- La₄AgAuSi₄ (space group Cm, No. 8): HSE06 density of states within about 0.4 eV of the Fermi level 0.498 states/eV per atom
- Hf₃N (space group R3̄c, No. 167), Zr on the Hf site, on 1 of 24 sublattice sites: r2SCAN density of states within about 0.4 eV of the Fermi level 0.602 states/eV per atom
- Ni₄Si (space group I4/m, No. 87), Zn on the Ni site, Zn doping level: 4.17%: r2SCAN density of states within about 0.4 eV of the Fermi level 1.019 states/eV per atom
- HfTa₂MoC₃ (space group R3m, No. 160), Pb on the Ta site (site 1 of 2), on 1 of 8 sublattice sites: r²SCAN+SOC density of states within about 0.4 eV of the Fermi level 0.229 states/eV per atom
- TiAu2Zn2 (space group Cmcm), neutral Zn vacancy (14-fold site), 30-atom cell: r2SCAN density of states within about 0.4 eV of the Fermi level 0.483 states/eV per atom
- ScZr4N (space group P-1), neutral N vacancy, 36-atom cell: HSE06 density of states within about 0.4 eV of the Fermi level 0.666 states/eV per atom
- MgNi₂AuN (space group P4/mmm, No. 123), As on the N site, As doping level: 25%: mBEEF density of states within about 0.4 eV of the Fermi level 0.482 states/eV per atom
- CoNi₅S₈ (space group I4̄m2, No. 119), neutral Ni vacancy defect (4-fold site), 28 atoms/cell: r2SCAN density of states within about 0.4 eV of the Fermi level 0.510 states/eV per atom